We ran rev-vdW-DF2 on ordered MoSe₀.₅Te₁.₅ in Imm2, orthorhombic ((010) in-plane biaxial strain of +2%, no out-of-plane cell relaxation) and found that its mean distance to the nearest neighbour is 2.688 Å, its shortest distance from Te to its first shell of neighbours is 2.737 Å and its longest distance from Te to its first shell of neighbours is 2.759 Å. When SrMg₂N₂ in P3̄m1, trigonal ((0001) in-plane biaxial strain of -3.6%, no out-of-plane cell relaxation) is calculated with GGA-PBE, the mean distance to the nearest neighbour is 2.223 Å, the shortest distance from N to its first shell of neighbours is 2.104 Å and the longest distance from N to its first shell of neighbours is 2.266 Å. We ran GGA-PBEsol on Pb3Si5 in Amm2 (+3.6% shear strain between [001] and [010]) and found that its mean distance to the nearest neighbour is 2.479 Å, its shortest distance from Si to its first shell of neighbours is 2.368 Å and its longest distance from Si to its first shell of neighbours is 2.765 Å. We ran GGA-PBE on ScSn₃Si₄ in Pm3̄m, cubic ((001) in-plane biaxial strain of +1.5%, no out-of-plane cell relaxation) and found that its mean distance to the nearest neighbour is 2.815 Å, its shortest distance from Sc to its first shell of neighbours is 2.815 Å and its longest distance from Sc to its first shell of neighbours is 2.857 Å.